First-principles data

| Formula | Space group | Functional | Remark | E_mix (ref. ZnWSe₄ and CdWSe₄, both Pnc2) [meV/atom] |
|---|---|---|---|---|
| monoclinic ZnCdW₂Se₈ | No. 3 | revTPSS | doubtful: it includes the strain energy of another functional's geometry | 3.845 |